{"compound": "Pt at the Σ5 (210)[001] symmetric tilt grain boundary in fcc Cu", "system": "substituting on the most open Cu site, one solute atom per 0.86 nm²", "method": "DFT-r2SCAN", "remark": "this method missed its lab check", "impurity segregation energy with respect to the substitutional position in bulk Cu (negative = attractive) [eV]": -0.35}
{"compound": "W segregant at the N-terminated Cu(111)/WC-type TaN(0001) coincidence interface", "system": "0.66 nm² of interface per solute atom, surface cell ratio 4:3, relative rotation 30°, residual TaN strain -0.6% / -0.6%", "method": "RPBE", "remark": "not checked against measurements; an idealized interface, with no sites tried inside the TaN; the two sides sheared, so it depends on the coverage", "solute segregation energy to the lowest-energy site from a substitutional site in bulk Cu (negative if bound) [eV]": -2.39}